We ran r2SCAN meta-GGA on La2Co3Ni (R-3m) and found that its elastic modulus c11 is 150 GPa, its elastic modulus c12 is 98.2 GPa, its elastic modulus c13 is 54.5 GPa, its elastic modulus c33 is 108 GPa, its elastic modulus c44 is 35.1 GPa and its elastic modulus c14 is 6.7 GPa.
We ran r2SCAN meta-GGA on EuNiGe (P2₁/c) and found that its elastic modulus c44 is 32.3 GPa, its elastic modulus c55 is 29.6 GPa, its elastic modulus c66 is 30.2 GPa, its elastic modulus c15 is -9.5 GPa, its elastic modulus c25 is 4.9 GPa and its elastic modulus c35 is -12.5 GPa.
We ran r2SCAN meta-GGA on Pd₄Pt₂Sn (C2/m) and found that its elastic modulus c46 is 4.8 GPa.
We ran r2SCAN meta-GGA on CaLaCu (Cmcm) and found that its elastic modulus c44 is 27.6 GPa, its elastic modulus c55 is 13.2 GPa and its elastic modulus c66 is 5.6 GPa.
When Hf₂AuGa₃ (Cm) is calculated with r2SCAN meta-GGA, the elastic modulus c11 is 191 GPa, the elastic modulus c12 is 124 GPa, the elastic modulus c13 is 69.3 GPa, the elastic modulus c22 is 182 GPa, the elastic modulus c23 is 136 GPa and the elastic modulus c33 is 201 GPa.
We ran r2SCAN meta-GGA on V₂RuPt (C2/m) and found that its elastic modulus c46 is -33.4 GPa.
We ran r2SCAN+U on LiMoP₂O₇ (P2₁) and found that its elastic modulus c11 is 114 GPa, its elastic modulus c12 is 50.3 GPa, its elastic modulus c13 is 53.4 GPa, its elastic modulus c22 is 120 GPa, its elastic modulus c23 is 59.3 GPa and its elastic modulus c33 is 120 GPa.
When Mn₅Co₃ (Cmmm) is calculated with r2SCAN meta-GGA, the elastic modulus c44 is 133 GPa, the elastic modulus c55 is 72.9 GPa and the elastic modulus c66 is 133 GPa.
We ran r2SCAN meta-GGA on YIr₂Si (I4₁/amd) and found that its elastic modulus c11 is 284 GPa, its elastic modulus c12 is 126 GPa, its elastic modulus c13 is 143 GPa, its elastic modulus c33 is 316 GPa, its elastic modulus c44 is 56.5 GPa and its elastic modulus c66 is 105 GPa.
When Nb₄SiSb₂ (I4/mcm) is calculated with r2SCAN meta-GGA, the elastic modulus c11 is 208 GPa, the elastic modulus c12 is 80.2 GPa, the elastic modulus c13 is 76.8 GPa, the elastic modulus c33 is 308 GPa, the elastic modulus c44 is 81.8 GPa and the elastic modulus c66 is 86.2 GPa.
We ran r2SCAN meta-GGA on YF₃ (P6₃/m) and found that its elastic modulus c11 is 101 GPa, its elastic modulus c12 is 54.6 GPa, its elastic modulus c13 is 52.4 GPa, its elastic modulus c33 is 186 GPa and its elastic modulus c44 is 53.9 GPa.
When Mo2Ni3Pt4 (C2/m) is calculated with r2SCAN meta-GGA, the elastic modulus c44 is 154 GPa, the elastic modulus c55 is 97.2 GPa, the elastic modulus c66 is 158 GPa, the elastic modulus c15 is 20.7 GPa, the elastic modulus c25 is 6.2 GPa and the elastic modulus c35 is -51.2 GPa.
We ran r2SCAN+rVV10 on La₆PtP₂S₃ (C2/m) and found that its elastic modulus c11 is 134 GPa, its elastic modulus c12 is 46.9 GPa, its elastic modulus c13 is 47.2 GPa, its elastic modulus c22 is 128 GPa, its elastic modulus c23 is 69.4 GPa and its elastic modulus c33 is 125 GPa.
We ran r2SCAN+rVV10 on NaC10NF14 (P-1) and found that its elastic modulus c11 is 33.4 GPa, its elastic modulus c12 is 14.3 GPa, its elastic modulus c13 is 6.9 GPa, its elastic modulus c22 is 23.9 GPa, its elastic modulus c23 is 10.7 GPa and its elastic modulus c33 is 25.5 GPa.
When CaLu2O4 (Pnma) is calculated with r2SCAN meta-GGA, the elastic modulus c44 is 78.1 GPa, the elastic modulus c55 is 66.0 GPa and the elastic modulus c66 is 58.8 GPa.
We ran r2SCAN meta-GGA on La₃Ni₂Cu₂Si₄ (Immm) and found that its elastic modulus c11 is 195 GPa, its elastic modulus c12 is 55.8 GPa, its elastic modulus c13 is 65.1 GPa, its elastic modulus c22 is 165 GPa, its elastic modulus c23 is 72.7 GPa and its elastic modulus c33 is 182 GPa.